Calculated properties

Ba2MgSO6 (Fm-3m), (110) surface, 8.2 Å film by PET-MAD-S 1.6+D3(BJ) (machine-learned potential) => surface formation energy 1.48 J/m^2